DFT results

r2SCAN+rVV10 predicts that the etch step (*N)2(*NH)SiF + HF(g) + NH3(g) → (*N)(*NH)SiF2 + *NH + NH3(g) (HF breaking the Si-N back bond (to *N), with NH3 as the proton's relay) on a-Si<sub>3</sub>N<sub>4</sub> with coverages of 4.3 nm⁻² for F and 4.3 nm⁻² for NH (at the Si that starts bonded to F at 1.59, N at 1.69, N at 1.80 and N at 1.84 Å, whose 1.84 Å bond breaks, 1.16 nm² cell) (remark: its edge-sharing tetrahedra may be unusually reactive; one patch of a glass that a learned potential made; one site of one small amorphous model; the surface is metastable, as it has a lower form) has a vibrational zero-point energy of the separated products relative to that of the separated reactants of 0.17 eV.
r2SCAN+rVV10 gives the reaction Ga(CH3)3(g) → Ga(CH3)2* + CH3* (dissociative adsorption; Ga(CH3)2 goes to the N atom and CH3 to the Al atom) at two top atoms that face each other across a trough (bare Al and bare N) on clean AlN(10-10) (1.23 nm² cell) a change in the product's energy relative to the separated reactants on including ZPE of -0.01 eV.